DFT results

amorphous Al2O3 with 7.2 OH per nm², surface Al atom (bonded to 4 O; 3.0 Å below the adsorbate-free surface's top heavy atom) beside the adsorbed product of the step O-H* + InMe3 → O-InMe2* + CH4, coverage 0.90 per nm²; HSE06 ΔSCF on r2SCAN+rVV10 geometries (remark: its lab check passed, but had no case like this; one small patch, and a learned potential made the glass; the surface is metastable, as it has a lower form; the product may have lower forms); ΔE_B(Al 2p3/2) relative to the substrate line 0.46 eV